DFT results

Pt₂AuGa₂ [P4/mbm, No. 127], (100) surface plane, thickness t = 3.7 Å / PBEsol / D(E) averaged from about 0.2 eV below to about 0.2 eV above EF: 0.418 states/eV per atom
TaW₆Mo [Cmmm, No. 65], Cr_Mo, substitution level 1/4 / HSE06 / D(E) averaged from about 0.4 eV below to about 0.4 eV above EF: 0.312 states/eV per atom
Nb₁₄VPt [P4/mmm, No. 123], Ti_Nb (site 1 of 5), substitution level 1/28 / MS-PBEl / D(E) averaged from about 0.4 eV below to about 0.4 eV above EF: 1.095 states/eV per atom
LiYCu₂P₂, (10-10) slab, slab thickness of about 14 Å / HSE06 / work function Φ: 4.68 eV
TaNi5 [P2/m] / SOGGA / volume per atom: 11.3 Å³ per atom
Mg2Cd3Se2Te3 [Imm2], neutral Te vacancy (next to 4 Mg), 30-atom cell / HSEsol / computed largest energy gap near the Fermi level: 1.210 eV / computed E_gap (HOMO-LUMO): 1.210 eV
L10 VIr [P4/mmm, No. 123] / MS1 / D(E) averaged from about 0.4 eV below to about 0.4 eV above EF: 0.984 states/eV per atom
Ba₂Cu₂O₃, (100) slab, slab thickness of about 13 Å, indexed in the ordered cell, Ba atoms nearest the surface replaced with Pb / PBEsol / IP: 4.43 eV
Rh₅CuAl₄ [P4/mmm, No. 123], (110) surface plane, thickness t = 4.2 Å / PBEsol / computed bandgap: 0.00 eV
PtAgBi₆ [R-3, No. 148], (11-20) surface plane, thickness t = 7.0 Å / HSE06 / work function Φ: 4.00 eV
InGa₂As₂Sb [P1, No. 1] / HSEsol / computed bandgap: 0.74 eV
ordered HfS₁.₅Se₀.₅ [P-3m1, No. 164], two-dimensional (2D) nanosheet, 2L / r²SCAN+D3(BJ) / IP: 6.40 eV
Y₄HfCN₄ [I4/m, No. 87] / PET-OMat-S (machine-learned potential) / volume per atom: 14.3 Å³ per atom
Nb3MoS7Se [R3m], neutral S vacancy (site 1 of 7), 36-atom cell, from the pure elements / HSE06 (remark: doubtful: it includes the strain energy of another functional's geometry) / defect formation energy: 3.29 eV
In₄Al₂P₅As [Pmm2, No. 25], Pb_Al (site 1 of 2), substitution level 1/4 / r2SCAN / ΔE_sub: 2.19 eV
WRh3 [P63/mmc], Sn substituting for W, 25% Sn / PBEsol / D(E) averaged from about 0.4 eV below to about 0.4 eV above EF: 0.740 states/eV per atom
IrAu₂Zn₅ [I4/mmm, No. 139], (100) surface plane, thickness t = 8.0 Å / PBEsol (remark: doubtful: the cells may differ in a second way, such as a distortion that only some of them made, so their differences needn't come from the stated change) / surface energy σ: 1.25 J/m²
SrRu2GeAs [I4mm], Fe substituting for Ru, 1 in 10 / r²SCAN+rVV10 / ΔE_sub: 1.18 eV
thallium carbonate [C2/m, No. 12], (001) surface plane, thickness t = 19.2 Å / PBEsol / surface energy σ: 0.11 J/m²
In2Ga2S3Te3, sheet / HSE06 (remark: doubtful) / IP: 5.39 eV
LaRuNiAs2 [P4/nmm] / PBEsol / ΔHf: -0.88 eV per atom
W₃Si₅C₈ [Pm, No. 6], Sn_C (site 6 of 8), substitution level 1/16 / r2SCAN / lattice parameter a: 5.897 Å / b-axis lattice constant: 3.183 Å / lattice parameter c: 10.25 Å / mean dopant–neighbour distance over the 4 closest atoms: 2.485 Å / relative change in volume per atom: 5.872 %
IrNi₅ [Amm2, No. 38], (010) surface plane, thickness t = 5.1 Å / PBEsol / net spin moment: 0.71 μB per atom
CaPtAl [P4/nmm], (100) surface, 10.5 Å film / r2SCAN / D(E) averaged from about 0.2 eV below to about 0.2 eV above EF: 0.561 states/eV per atom
Sc₄RuZnGa₂ [R-3m, No. 166], Ir_Ru, substitution level 1/4 / HSE12s / D(E) averaged from about 0.4 eV below to about 0.4 eV above EF: 0.357 states/eV per atom
LaRuSn [C2/m, No. 12], (001) surface plane, thickness t = 19.9 Å / PBEsol / surface energy σ: 0.90 J/m²
Ag₄CuAl₃ [P2/m, No. 10] / r2SCAN / volume per atom: 15.8 Å³ per atom
SrBi2O4 [C2/m] / r²SCANh / computed bandgap: 3.71 eV
anti-CdCl2-type diyttrium carbide, (10-11) surface plane, thickness t = 15.2 Å / PBEsol / D(E) averaged from about 0.2 eV below to about 0.2 eV above EF: 0.950 states/eV per atom
A15 Cr₃Ir, W_Ir, substitution level 1/8 / LDA / D(E) averaged from about 0.4 eV below to about 0.4 eV above EF: 1.325 states/eV per atom
Rb₂NaZrOF₅ [I4mm, No. 107], neutral Na_Rb, 30-atom host supercell, chemical potentials taken from the elemental phases / HSE06 / defect formation energy: 0.54 eV
Ag2Al [Cm], (010) surface, 4.4 Å film / PET-MAD-S 1.6 (machine-learned potential) / surface energy σ: 1.17 J/m²